First-principles data

Compound & Symmetry & System & Method & Remark & Result \\
\hline
PaPt3 & P63/mmc & - & DFT (r2SCAN) & - & compression modulus 219 GPa \\
Re5 Sc3 W1 & R-3m & - & DFT-PBEsol & - & ρ$_{calc}$ 13.53 g/cc; decomposition energy ΔE$_{d}$ (compound minus competing phases) -4 meV/atom; density of states at the Fermi energy 0.57 per eV per atom \\
Sn2(OH)Cl2F3 & P1 & - & hybrid DFT (HSE06) & - & theoretical direct band gap 4.37 eV \\
Nb2 Re3 Ta1 & P-3m1 & (11-20) slab & DFT (r2SCAN) & - & surface energy σ 3.2 J/m^2 \\
Co2 Pt7 & P6$_{3}$/mcm & - & DFT (r2SCAN) & the magnetic order is undecided & net spin moment 0.7 μB per atom \\
Cu2 Se3 Si1 & Cmc2$_{1}$ & - & the study of doping limits (r2SCAN, against HSE06's band edges) & - & p-type pinning level E$_{pin}$ − E$_{VBM}$ -0.54 eV; E$_{CBM}$ − E$_{pin}$ for n-type doping 0.93 eV \\
As2 Sr4 Te1 & I-42d & (112) slab & r2SCAN+rVV10 & may be polar & surface energy σ 0.8 J/m^2 \\
Ga2 Pt5 Sc1 & I4/mmm & - & DFT (r2SCAN) & - & mean atomic volume 15 A^3/atom \\
B8 Ba24 In1 O24 Sb7 & P-3m1 & - & DFT (r2SCAN) & - & theoretical band gap with SOC 0.39 eV \\
Ta4Co3Au2 & I4/mmm & (001) surface & DFT (r2SCAN) & - & surface energy σ 2.0 J/m^2 \\
Sr2CaWO6 & P21/c & (001) surface & DFT (r2SCAN) & - & surface energy σ 1.1 J/m^2 \\
Br18 Cs6 Ga1 Pb5 & P-1 & (-111) slab & r2SCAN+rVV10 & perhaps lowered by a distortion & surface energy σ 0.3 J/m^2 \\
Al1 As16 Ge7 Sb1 Zn7 & P-4 & no spin & hybrid DFT (HSE06) & - & ΔH$_{f}$ -0.2 eV atom⁻¹ \\
Ga1 La1 Te2 & R-3m & - & DFT (r2SCAN) & - & modulus of rigidity (G) 19 GPa; E 47 GPa \\
Ru2VGa & Fm-3m & - & r2SCAN+rVV10 & - & modulus of rigidity (G) 135 GPa; E 347 GPa \\
Ag1 Li2 Mn2 Si1 Te6 & C2 & - & DFT (r2SCAN) & - & mean atomic volume 30 A^3/atom \\
cesium silicofluoride (Cs$_{2}$SiF$_{6}$) & Fm-3m & - & DFT (r2SCAN) & - & modulus of rigidity (G) 7 GPa; E 19 GPa \\
O27 Pt1 Zn26 & I4/mmm & - & r2SCANh & - & ρ$_{calc}$ 7.32 g/cc; decomposition energy ΔE$_{d}$ (compound minus competing phases) 137 meV/atom \\
Co1 P1 Zr1 & P-62m & - & DFT (r2SCAN) & - & net spin moment 0.0 μB per atom \\
Ge1 Hf1 K2 O5 & P4/nmm & - & DFT (r2SCAN) & - & modulus of rigidity (G) 40 GPa; E 103 GPa \\
YIr2O6 & C2/m & - & DFT (r2SCAN) & - & ΔH$_{f}$ -1.7 eV atom⁻¹ \\
Hg1 V1 W1 & Pbcm & - & DFT (r2SCAN) & - & modulus of rigidity (G) 56 GPa; E 147 GPa \\
Hf2 K1 N4 Ti1 & Pm & (001) slab & DFT (r2SCAN) & - & surface energy σ 0.5 J/m^2 \\
ordered K$_{0.5}$Na$_{0.5}$SbS$_{2}$ & C2 & - & r2SCAN+rVV10 & - & net spin moment 0.0 μB per atom \\